rutile TiO2 (space group P42/mnm), Tc on Ti's site, net spin 1 μB at charge +2 and 2 μB at charge +1 / DD-r2SCAN (remark: depends on the cell's size; from an extrapolated curve; such barriers missed their lab check, and real ones can be far lower) / classical barrier for electron capture at charge state +2 (configuration-coordinate diagram): 0.47 eV
wurtzite GaN (space group P6₃mc), In–H complex (In(Ga)–Hᵢ), net spin moment: 1 μB for charge 0, 0 μB for charge -1, metastable defect configuration for charge 0 / DD-r2SCAN (remark: one charge is never the lowest (negative U); the pair isn't bound at some charges; such barriers missed their lab check, and real ones can be far lower) / classical barrier for electron capture at charge state 0 (configuration-coordinate diagram): 0.06 eV / Marcus barrier height for electron trapping at the defect with charge 0: 0.11 eV / classical barrier for hole capture at charge state -1 (configuration-coordinate diagram): 1.15 eV / activation barrier for capture of a hole at charge -1, Marcus model: 0.41 eV
alpha-Al2O3 (space group R-3c), As on O's site, net spin 0 μB at charge +3 and 1 μB at charge +2, in a metastable form at charge +3 / HSE (remark: it has rearranged away from the named sites; one charge is never the lowest (negative U); from an extrapolated curve; such barriers missed their lab check, and real ones can be far lower) / classical barrier for electron capture at charge state +3 (configuration-coordinate diagram): 1.56 eV
cubic Sc2O3 (space group Ia-3), vacancy of Sc, on the Sc site with 6 O neighbours at a mean 2.12 Å, net spin 0 μB at charge +1 and 1 μB at charge 0 / r²SCAN (remark: the spin is unsure; may be a broken-symmetry spin state; from an extrapolated curve; such barriers missed their lab check, and real ones can be far lower) / classical barrier for hole capture at charge state 0 (configuration-coordinate diagram): 0.05 eV / activation barrier for capture of a hole at charge 0, Marcus model: 0.08 eV
InGaZnO₄ (space group P2/m), Sn–Zn complex (Sn(In)–Zn(Ga)), cation-ordered structure, In site coordinated by 6 O, average distance 2.19 Å, total magnetic moment 1 μB for q = +1 and 0 μB for q = 0 / HISS (remark: such barriers missed their lab check, and real ones can be far lower) / classical barrier for electron capture at charge state +1 (configuration-coordinate diagram): 0.62 eV / Marcus barrier height for electron trapping at the defect with charge +1: 0.79 eV / classical barrier for hole capture at charge state 0 (configuration-coordinate diagram): 0.01 eV / activation barrier for capture of a hole at charge 0, Marcus model: 0.02 eV
beta-Si₃N₄ (space group P6₃/m), nitrogen–silicon divacancy (V(N)–V(Si)), N site with 3 Si ligands, mean bond length 1.74 Å, net spin moment 0 μB when the charge is -1 and 1 μB when it is -2, metastable geometry at charge -2 / HSE (remark: a lower electronic state was found; one charge is never the lowest (negative U); the carrier moves to other atoms on the way, and a lower barrier may exist; one vibration describes it poorly; such barriers missed their lab check, and real ones can be far lower) / classical barrier for electron capture at charge state -1 (configuration-coordinate diagram): 0.00 eV / Marcus barrier height for electron trapping at the defect with charge -1: 0.01 eV
alpha-quartz GeO₂, Mg atom occupying a Ge lattice site (Mg(Ge)), net spin moment: 0 μB for charge 0, 1 μB for charge -1, metastable defect configuration for charge 0 / DD-r2SCAN (remark: it has rearranged away from the named sites; a lower electronic state was found; one vibration describes it poorly; such barriers missed their lab check, and real ones can be far lower) / classical barrier for hole capture at charge state -1 (configuration-coordinate diagram): 0.02 eV
4H-SiC (space group P6₃mc), C–vacancy complex (C(Si)–V(Si)), at the h site of Si and the k site of Si, spin moment 2 μB in charge state -2 and 1 μB in charge state -3 / HSE (remark: the spin is unsure; from an extrapolated curve; such barriers missed their lab check, and real ones can be far lower) / classical barrier for electron capture at charge state -2 (configuration-coordinate diagram): 0.00 eV
h-BN, vacancy on the B sublattice (V(B)), net spin moment: 1 μB for charge -2, 0 μB for charge -3, metastable defect configuration for charge -3 / r²SCAN (remark: an unsure charge correction; such barriers missed their lab check, and real ones can be far lower) / classical barrier for electron capture at charge state -2 (configuration-coordinate diagram): 0.06 eV / Marcus barrier height for electron trapping at the defect with charge -2: 0.06 eV
zinc blende InP, Bi atom occupying an In lattice site (Bi(In)), spin magnetic moments of 0 and 1 μB in charge states +2 and +1, respectively / DD-r2SCAN (remark: from an extrapolated curve; such barriers missed their lab check, and real ones can be far lower) / classical barrier for electron capture at charge state +2 (configuration-coordinate diagram): 1.06 eV
beta-Ga2O3 (space group C2/m), S on O's site next to a vacancy of Ga, on the Ga site with 4 O neighbours at a mean 1.84 Å and the O site with 3 Ga neighbours at a mean 1.87 Å, net spin 0 μB at charge +1 and 1 μB at charge 0 / HSE (remark: one charge is never the lowest (negative U); the same atoms are lower as another defect; it has rearranged away from the named sites; from an extrapolated curve; such barriers missed their lab check, and real ones can be far lower) / classical barrier for electron capture at charge state +1 (configuration-coordinate diagram): 0.66 eV / Marcus barrier height for electron trapping at the defect with charge +1: 0.45 eV
wurtzite ZnO (space group P6₃mc), Se atom occupying an O lattice site (Se(O)), spin magnetic moments of 0 and 1 μB in charge states +2 and +1, respectively / DD-r2SCAN (remark: one vibration describes it poorly; such barriers missed their lab check, and real ones can be far lower) / classical barrier for hole capture at charge state +1 (configuration-coordinate diagram): 0.63 eV
bixbyite Y₂O₃, Sn atom occupying an Y lattice site (Sn(Y)), Y site type: 6 × O at mean 2.28 Å, spin polarization 0 μB at q = +1 and 1 μB at q = 0 / DD-r2SCAN (remark: one charge is never the lowest (negative U); from an extrapolated curve; such barriers missed their lab check, and real ones can be far lower) / classical barrier for electron capture at charge state +1 (configuration-coordinate diagram): 0.03 eV / Marcus barrier height for electron trapping at the defect with charge +1: 0.00 eV
rutile SnO₂, Os atom occupying a Sn lattice site (Os(Sn)), spin magnetic moments of 3 and 2 μB in charge states +1 and 0, respectively / HSE (remark: such barriers missed their lab check, and real ones can be far lower) / classical barrier for electron capture at charge state +1 (configuration-coordinate diagram): 0.00 eV / Marcus barrier height for electron trapping at the defect with charge +1: 0.00 eV / classical barrier for hole capture at charge state 0 (configuration-coordinate diagram): 0.80 eV / activation barrier for capture of a hole at charge 0, Marcus model: 0.78 eV
hexagonal La₂O₃ (space group P3̄m1), C atom occupying a La lattice site (C(La)), net spin moment: 1 μB for charge 0, 0 μB for charge -1, metastable defect configuration for charge 0 / DD-r2SCAN (remark: it has rearranged away from the named sites; one charge is never the lowest (negative U); one vibration describes it poorly; the host also self-traps holes; from an extrapolated curve; such barriers missed their lab check, and real ones can be far lower) / classical barrier for hole capture at charge state -1 (configuration-coordinate diagram): 0.37 eV
HfZrO4 (space group Pc), Ta on Hf's site next to interstitial H, net spin 1 μB at charge -1 and 0 μB at charge -2, in a metastable form at charge -2 / HSE (remark: a lower electronic state was found; such barriers missed their lab check, and real ones can be far lower) / classical barrier for electron capture at charge state -1 (configuration-coordinate diagram): 0.12 eV / Marcus barrier height for electron trapping at the defect with charge -1: 0.11 eV